Calculated properties

crystal; system; method; remark; initial-state indium 1s core-electron binding energy minus its mean value in the film without defects [eV]; initial-state In 1s core-level shift (CLS) from the same atom's binding energy in the pristine structure [eV]
a-InGaZnO₄ obtained at a quenching rate of 3 K ps⁻¹; "In atom (bonded to 6 O; 3.70 Å from the defect) at an O vacancy (charge +2; the missing O was bonded to 2 Ga and 1 Zn; nearest metals Ga at 1.9 Å, Ga at 2.0 Å, Zn at 2.7 Å, Zn at 2.8 Å and Zn at 3.2 Å)"; r2SCAN; "not checked against measurements; a learned potential made the glass; without the cell's charged background, about 0.2 eV higher per unit of positive charge; with the core hole its sign may differ"; 0.16; 0.18